DFT results

HSE06 hybrid DFT predicts that orthorhombic Co4HfZrGe4 (Cmmm) has an incompressibility of 185 GPa. PET-OMAD-S (machine-learned potential) gives rhombohedral CdAlAsSe (R3m) an incompressibility of 59 GPa. SevenNet-0 (machine-learned potential) gives trigonal NaCaLuF6 (P3) an incompressibility of 83 GPa. DFT (PBEsol) gives cubic Ba4S3Se (Pm-3m) an incompressibility of 45 GPa. HSEsol predicts that Rb2ICl (Amm2) has an incompressibility of 12 GPa. PET-MAD-S 1.6 (machine-learned potential) predicts that tetragonal TaV5W2 (I4/mmm) has an incompressibility of 177 GPa. DFT (PBEsol) gives monoclinic GeSi3C6 (Cm) an incompressibility of 210 GPa. DFT (PBEsol) predicts that LaAg4Ga2 (I4/mmm) has an incompressibility of 91 GPa. DFT-LDA predicts that tetragonal HgZnSn2Bi4 (I-4) has an incompressibility of 42 GPa. PET-OMat-S (machine-learned potential) predicts that Hf2NiGa3 (R-3m) has an incompressibility of 130 GPa. PET-OMat-S (machine-learned potential) predicts that cubic ZrV4W (F-43m) has an incompressibility of 163 GPa. MACE-MPA-0 (machine-learned potential) gives hexagonal YPtGe (P6_3mc) an incompressibility of 109 GPa. MACE-MPA-0 (machine-learned potential) predicts that tetragonal Y4AgCd (P4/mmm) has an incompressibility of 49 GPa. PET-OMat-S (machine-learned potential) gives orthorhombic Y2Rh2Cu (Immm) an incompressibility of 104 GPa. DFT (PBEsol) predicts that rhombohedral MgGa2HfO6 (R3) has an incompressibility of 180 GPa. DFT (PBEsol) predicts that trigonal PtPbAsO6 (P312) has an incompressibility of 99 GPa. HSE12 gives tetragonal NaAlSiSe4 (I-4) an incompressibility of 25 GPa. PET-MAD-S 1.6 (machine-learned potential) predicts that monoclinic CaOF (C2/m) has an incompressibility of 91 GPa. PET-OMat-S+D3(BJ) (machine-learned potential) gives Ga4TeS3H4 (P1) an incompressibility of 17 GPa. DFT (PBEsol) predicts that orthorhombic Ta2GeSi3 (Amm2) has an incompressibility of 185 GPa. PET-OMAD-S+D3(BJ) (machine-learned potential) predicts that orthorhombic Al6As5Sb (C222) has an incompressibility of 69 GPa. HSE06 hybrid DFT predicts that tetragonal TiIr5P (P4/mmm) has an incompressibility of 323 GPa. PET-MAD-S 1.6 (machine-learned potential) predicts that Sr2Ca4TeSe4S (C2) has an incompressibility of 48 GPa. DFT (PBEsol) predicts that tetragonal CoAg7 (I4/mmm) (remark: not the ground state) has an incompressibility of 124 GPa.